Simulation summary

crystal	symmetry	functional	calculated band-gap energy [eV]
magnesium dimolybdate (MgMo$_{2}$O$_{7}$)	No. 14	DD-r²SCANH with spin-orbit coupling	6.86